* TiMoS2Se2 in P3m1, trigonal, neutral molybdenum interstitial (Mo_i), 24-site supercell: LDA density of states N(E) averaged over approximately EF ± 0.4 eV 0.520 states/eV per atom
* Li3As (trilithium arsenide) in Fm-3m, cubic, (110) surface plane, thickness t = 10.8 Å: PBE+D3(BJ) calculated bandgap 1.0 eV
* LuSc2N3 in Immm, orthorhombic, (010) surface plane, thickness t = 6.9 Å: MACE-MPA-0+D3(BJ) (machine-learned potential) specific surface energy 1.8 J m-2
* GaAl2, slab cut parallel to the (001) plane, approximately 9 Å thick, {111} in cubic notation, with cadmium replacing the outermost aluminum: LDA calculated bandgap 0.0 eV
* La2Cl3Br3 in Pm, monoclinic, selenium incorporated on the chlorine sublattice (Se_Cl) (next to 4 Br, 4 Cl and 3 La), 16.7% Se doping: PBE+D3(BJ) M_tot per cell 1 μ_B, maximum site-projected spin moment 0.815 μ_B
* ZrTi3Te4P2, neutral Ti vacancy (site 3 of 3) in a sheet, 20-atom cell, from the pure elements: PBEsol E_f 3.8 eV
* MgZnSSe in R3m, (11-20) surface, 10.0 Å film: r2SCAN electron affinity χ 3.3 eV
* MgZn4O5 in R3m, rhombohedral, neutral oxygen vacancy (V_O) (site 2 of 5), 30 atoms per supercell, pure elements as reference: MACE-MPA-0 (machine-learned potential) E_f 5.9 eV
* Cs2ZnS2O6 in R-3m: PBEsol (remark: doubtful) hole effective mass mh* harmonically averaged over directions 5.061 m_0
* Zr2N in P42/mnm, (001) surface, 4.9 Å film: PBEsol density of states N(E) averaged over approximately EF ± 0.2 eV 0.980 states/eV per atom
* Sr4Ca4Sn3Ge in Pm, monoclinic: RPBE+D3 (remark: doubtful: it includes the strain energy of another functional's geometry) ΔE_mix vs. Pnma SrCaSn and Pnma SrCaGe 4.760 meV atom⁻¹
* LiBiCl4 in C2/m, sheet, 3 layers: HSE06@PBE calculated bandgap 3.8 eV